DFT results

Calculations on monoclinic N2 Sb1 Te2 (C2/m, monoclinic) with r2SCAN+rVV10 yield a bare conduction-electron plasma energy Ep of 2.59 eV, a smallest principal Drude plasma energy ħω_p of 0.11 eV, a lowest plasmon energy of 6.37 eV, an onset of interband transitions of 0.30 eV, a solar absorptance of an opaque sample of 65 % and a visible light transmission (VLT) through a 10 nm film of 51 %.
With r2SCAN, we obtain for CoAgZn2 (P4/mmm) a bare conduction-electron plasma energy Ep of 5.27 eV, a smallest principal Drude plasma energy ħω_p of 4.02 eV, a lowest plasmon energy of 12.03 eV, a Q_LSP (−ε′/ε″) at 633 nm of 0.42, a solar absorptance of an opaque sample of 37 % and a visible light transmission (VLT) through a 10 nm film of 22 %.
With r2SCAN, we obtain for Ni5PdSbTe2 (I4mm) a bare conduction-electron plasma energy Ep of 4.10 eV, a smallest principal Drude plasma energy ħω_p of 1.51 eV, a lowest plasmon energy of 16.36 eV, a Q_LSP (−ε′/ε″) at 633 nm of 0.63, a solar absorptance of an opaque sample of 41 % and a visible light transmission (VLT) through a 10 nm film of 40 %.
With r2SCAN, we obtain for HfPt5P (P4/mmm) a bare conduction-electron plasma energy Ep of 3.29 eV, a smallest principal Drude plasma energy ħω_p of 3.03 eV, a lowest plasmon energy of 17.02 eV, a solar absorptance of an opaque sample of 46 %, a visible light transmission (VLT) through a 10 nm film of 17 % and a width of the photon-energy range with hyperbolic dispersion of 0.00 eV.
Calculations on hexagonal P1 Ta1 V1 (P-62m, hexagonal) with r2SCAN yield a bare conduction-electron plasma energy Ep of 2.16 eV, a smallest principal Drude plasma energy ħω_p of 1.99 eV, a lowest plasmon energy of 22.27 eV, a solar absorptance of an opaque sample of 40 %, a visible light transmission (VLT) through a 10 nm film of 13 % and a width of the photon-energy range with hyperbolic dispersion of 0.00 eV.
With r2SCAN, we obtain for monoclinic Ag2 Au3 La4 (C2/m, monoclinic) a bare conduction-electron plasma energy Ep of 2.63 eV, a smallest principal Drude plasma energy ħω_p of 2.43 eV, a lowest plasmon energy of 11.41 eV, a Q_LSP (−ε′/ε″) at 633 nm of 0.68, a solar absorptance of an opaque sample of 37 % and a visible light transmission (VLT) through a 10 nm film of 36 %.
Calculations on cubic Cu1 Ti2 W1 (Fm-3m, cubic) with r2SCAN yield a bare conduction-electron plasma energy Ep of 4.50 eV, a lowest plasmon energy of 15.09 eV, a Q_LSP (−ε′/ε″) at 633 nm of 0.23, a solar absorptance of an opaque sample of 36 %, a visible light transmission (VLT) through a 10 nm film of 20 % and an average imaginary part of the interband relative permittivity (800–2500 nm) of 56.
Calculations on tetragonal Bi1 Ni2 Zr2 (P4/mbm, tetragonal) with r2SCAN yield a bare conduction-electron plasma energy Ep of 3.20 eV, a smallest principal Drude plasma energy ħω_p of 2.53 eV, a lowest plasmon energy of 16.04 eV, a solar absorptance of an opaque sample of 41 %, a visible light transmission (VLT) through a 10 nm film of 18 % and a width of the photon-energy range with hyperbolic dispersion of 0.00 eV.
Calculations on tetragonal Al2 Ca1 Zn2 (P4/nmm, tetragonal) with r2SCAN yield a bare conduction-electron plasma energy Ep of 6.16 eV, a smallest principal Drude plasma energy ħω_p of 6.06 eV, a lowest plasmon energy of 13.03 eV, a solar absorptance of an opaque sample of 37 %, a visible light transmission (VLT) through a 10 nm film of 20 % and a width of the photon-energy range with hyperbolic dispersion of 0.00 eV.
Calculations on Sr2Au6InGa (C2/m) with r2SCAN yield a bare conduction-electron plasma energy Ep of 4.17 eV, a smallest principal Drude plasma energy ħω_p of 2.89 eV, a Q_LSP (−ε′/ε″) at 633 nm of 0.78, a solar absorptance of an opaque sample of 30 %, a visible light transmission (VLT) through a 10 nm film of 31 % and a width of the photon-energy range with hyperbolic dispersion of 0.00 eV.
Calculations on orthorhombic In2 Si2 Ti5 (Cmce, orthorhombic) with r2SCAN yield a bare conduction-electron plasma energy Ep of 2.13 eV, a smallest principal Drude plasma energy ħω_p of 1.42 eV, a lowest plasmon energy of 16.25 eV, a solar absorptance of an opaque sample of 46 %, a visible light transmission (VLT) through a 10 nm film of 24 % and a width of the photon-energy range with hyperbolic dispersion of 0.00 eV.
With r2SCAN, we obtain for tetragonal Ge2 Nb1 Sb2 Ti1 (P4mm, tetragonal) a bare conduction-electron plasma energy Ep of 2.92 eV, a smallest principal Drude plasma energy ħω_p of 1.52 eV, a lowest plasmon energy of 18.31 eV, a solar absorptance of an opaque sample of 49 %, a visible light transmission (VLT) through a 10 nm film of 15 % and a width of the photon-energy range with hyperbolic dispersion of 0.05 eV.
With r2SCAN, we obtain for tetragonal Au2 Sn1 Tb2 (P4/mbm, tetragonal) a bare conduction-electron plasma energy Ep of 4.34 eV, a smallest principal Drude plasma energy ħω_p of 3.16 eV, a lowest plasmon energy of 13.66 eV, a Q_LSP (−ε′/ε″) at 633 nm of 0.01, a solar absorptance of an opaque sample of 38 % and a visible light transmission (VLT) through a 10 nm film of 22 %.
Calculations on orthorhombic In1 Ir1 Sr1 (Pnma, orthorhombic) with r2SCAN yield a bare conduction-electron plasma energy Ep of 3.77 eV, a smallest principal Drude plasma energy ħω_p of 3.33 eV, a lowest plasmon energy of 11.64 eV, a Q_LSP (−ε′/ε″) at 633 nm of 0.09, a solar absorptance of an opaque sample of 42 % and a visible light transmission (VLT) through a 10 nm film of 22 %.
Calculations on orthorhombic Ni6 P4 Si2 Sr3 (Immm, orthorhombic) with r2SCAN yield a bare conduction-electron plasma energy Ep of 3.62 eV, a smallest principal Drude plasma energy ħω_p of 2.74 eV, a lowest plasmon energy of 16.12 eV, a Q_LSP (−ε′/ε″) at 633 nm of 0.43, a solar absorptance of an opaque sample of 43 % and a visible light transmission (VLT) through a 10 nm film of 46 %.
Calculations on YMgZn17 (R3m) with r2SCAN yield a bare conduction-electron plasma energy Ep of 4.26 eV, a smallest principal Drude plasma energy ħω_p of 4.16 eV, a lowest plasmon energy of 12.31 eV, a Q_LSP (−ε′/ε″) at 633 nm of 0.22, a solar absorptance of an opaque sample of 27 % and a visible light transmission (VLT) through a 10 nm film of 10 %.
Calculations on Ba6Ag5Au (Cmmm) with r2SCAN yield a bare conduction-electron plasma energy Ep of 4.45 eV, a smallest principal Drude plasma energy ħω_p of 4.35 eV, a lowest plasmon energy of 8.71 eV, a solar absorptance of an opaque sample of 50 %, a visible light transmission (VLT) through a 10 nm film of 45 % and a width of the photon-energy range with hyperbolic dispersion of 0.00 eV.
With r2SCAN, we obtain for cubic Cu1 Ga1 Pd1 Rh1 (F-43m, cubic) a bare conduction-electron plasma energy Ep of 5.28 eV, a lowest plasmon energy of 14.22 eV, a Q_LSP (−ε′/ε″) at 633 nm of 0.01, a solar absorptance of an opaque sample of 42 %, a visible light transmission (VLT) through a 10 nm film of 24 % and an average imaginary part of the interband relative permittivity (800–2500 nm) of 24.
With r2SCAN, we obtain for trigonal F9 Li1 Rb3 Tl2 (P-3m1, trigonal) a bare conduction-electron plasma energy Ep of 1.83 eV, a smallest principal Drude plasma energy ħω_p of 0.60 eV, a lowest plasmon energy of 1.44 eV, an onset of interband transitions of 4.72 eV, a width of the transparency window above the plasmon of 3.28 eV and a solar absorptance of an opaque sample of 79 %.
Calculations on tetragonal Ge4 La2 Pd1 Pt3 (P-4m2, tetragonal) with r2SCAN yield a bare conduction-electron plasma energy Ep of 4.30 eV, a smallest principal Drude plasma energy ħω_p of 2.12 eV, a lowest plasmon energy of 13.11 eV, a Q_LSP (−ε′/ε″) at 633 nm of 0.25, a solar absorptance of an opaque sample of 43 % and a visible light transmission (VLT) through a 10 nm film of 38 %.
With r2SCAN, we obtain for full-Heusler Fe₂VSi a bare conduction-electron plasma energy Ep of 3.83 eV, a lowest plasmon energy of 21.76 eV, a solar absorptance of an opaque sample of 44 %, a visible light transmission (VLT) through a 10 nm film of 13 % and an average imaginary part of the interband relative permittivity (800–2500 nm) of 21.
Calculations on Y2Al2Sn (P4/mbm) with r2SCAN yield a bare conduction-electron plasma energy Ep of 3.11 eV, a smallest principal Drude plasma energy ħω_p of 2.67 eV, a lowest plasmon energy of 13.82 eV, a Q_LSP (−ε′/ε″) at 633 nm of 0.08, a solar absorptance of an opaque sample of 41 % and a visible light transmission (VLT) through a 10 nm film of 22 %.
Calculations on tetragonal Ca2 Ga4 Pd3 Pt1 (P-4m2, tetragonal) with r2SCAN yield a bare conduction-electron plasma energy Ep of 4.66 eV, a smallest principal Drude plasma energy ħω_p of 4.15 eV, a lowest plasmon energy of 12.73 eV, a Q_LSP (−ε′/ε″) at 633 nm of 1.2, a solar absorptance of an opaque sample of 28 % and a visible light transmission (VLT) through a 10 nm film of 37 %.
Calculations on tetragonal Cu1 Nb1 Pt2 (I4/mmm, tetragonal) with r2SCAN yield a bare conduction-electron plasma energy Ep of 3.18 eV, a smallest principal Drude plasma energy ħω_p of 3.04 eV, a lowest plasmon energy of 13.26 eV, a solar absorptance of an opaque sample of 45 %, a visible light transmission (VLT) through a 10 nm film of 17 % and a width of the photon-energy range with hyperbolic dispersion of 0.00 eV.